DFT results

Task: estimate the r2SCAN result for orthorhombic ordered GeAs₀.₅P₁.₅ in Pnma.
Answer: ΔHf -0.01 eV/atom

Q: What does r2SCAN give for orthorhombic W₂Mn₃B₅ in Cmcm?
A: The ΔHf is -0.43 eV/atom.

Task: estimate the r2SCAN result for hexagonal Ta₃CP in P6₃mc.
Answer: ΔHf -0.72 eV/atom

Task: estimate the r2SCAN+U result for monoclinic FeSbO₂F₄ in Cc.
Answer: ΔHf -2.17 eV/atom

Q: What does r2SCAN give for tetragonal TiCd in P4/nmm?
A: The ΔHf is -0.07 eV/atom.

Q: What does r2SCAN give for Eu2FeH6 in Fm-3m?
A: The ΔHf is -0.58 eV/atom.

Task: estimate the r2SCAN+rVV10 result for trigonal K₂AuAs in P3̄m1.
Answer: ΔHf -0.54 eV/atom

Task: estimate the HSE06 result for trigonal CsScMo₂O₈ in P3̄m1.
Answer: ΔHf -2.46 eV/atom

Q: What does r2SCAN give for Na2CrNbO4 in P63/mmc?
A: The ΔHf is -2.38 eV/atom.

Q: What does r2SCAN give for rhombohedral TlSbF₆ in R3̄m?
A: The ΔHf is -2.47 eV/atom.

Task: estimate the r2SCAN result for Ag3BS3 in R3c.
Answer: ΔHf -0.24 eV/atom

Task: estimate the r2SCAN result for defect chalcopyrite CdAl₂S₄.
Answer: ΔHf -1.16 eV/atom

Task: estimate the r2SCAN result for monoclinic LaC₄ in C2/m.
Answer: ΔHf -0.22 eV/atom

Task: estimate the r2SCAN result for Li4Ni3GaGe2 in R3m.
Answer: ΔHf -0.36 eV/atom

Task: estimate the r2SCAN result for NdThOs3Si3 in P4/nmm (no spin).
Answer: ΔHf -0.77 eV/atom

Task: estimate the r2SCAN result for tetragonal CsHg₂F₃ in P4/mmm.
Answer: ΔHf -1.72 eV/atom

Task: estimate the r2SCAN result for ScTiNi2 in Fm-3m.
Answer: ΔHf -0.36 eV/atom

Task: estimate the r2SCAN+U+rVV10 result for tetragonal Tl₂FeCl₅ in P4/mmm.
Answer: ΔHf -1.11 eV/atom

Q: What does r2SCAN+rVV10 give for monoclinic RbBiZrS₄ in P2/m?
A: The ΔHf is -1.31 eV/atom.

Q: What does r2SCAN+rVV10 give for tetragonal KCN in I4mm?
A: The ΔHf is -0.38 eV/atom.
In the lab, KCN (Fm-3m) shows a formation enthalpy of -113 kJ/mol (298 K).

Q: What does PBE give for hexagonal K₂CaBi₃ in P6₃/mmc?
A: The ΔHf is -0.51 eV/atom.

Q: What does r2SCAN give for monoclinic Cr₂UWO₈ in P2?
A: The ΔHf is -2.64 eV/atom.

Q: What does r2SCAN give for monoclinic Li₂AgBiO₄ in P2/m?
A: The ΔHf is -1.23 eV/atom.

Q: What does r2SCAN+U give for monoclinic Al₅CrO₆(OH)₆ in P2₁/m?
A: The ΔHf is -2.46 eV/atom.